* isolated Sb atom on substrate-free 1H-MoSe₂ single layer with a through-thickness Se divacancy, one Se atom missing from each face at the same lateral site: rev-vdW-DF2 on r2SCAN+rVV10 geometries (remark: not checked against measurements; leaving the opening costs more) permeation barrier across the sheet, referenced to the landing site 2.17 eV
* gas-phase dissociative electron attachment e⁻ + AlH3(NCMe) → AlH2(NCMe)⁻ + H, NCMe: acetonitrile: r2SCAN-D4//ωB97X-D3(BJ) (remark: not checked against measurements) 0 K thermochemical threshold energy 2.41 eV
* dissociation of TaClBr₄ into TaBr₄ and Cl in the gas phase: B2GP-PLYP-D3(BJ)//ωB97X-D3(BJ) (remark: not checked against measurements) bond dissociation energy at 0 K 3.66 eV
* a-InGaZnO₄, O atom (of a hydroxyl; neighbours Zn at 2.00 Å (which has 4 O), In at 2.17 Å (3 O); H at 0.976 Å; 0.98 Å from the defect) at interstitial H (charge -1; as a hydroxyl; nearest metals In at 2.6 Å, Zn at 2.6 Å, Ga at 2.7 Å, Ga at 2.8 Å and In at 3.0 Å): LAK on r2SCAN geometries (remark: such values missed their lab check; a learned potential made the glass; metals trap two of the electrons, and in HSE06 such forms are almost never as stable as charge +1; includes a lasting rearrangement of the glass) NQCC C_Q for ¹⁷O 6.57 MHz, quadrupole asymmetry parameter η 0.80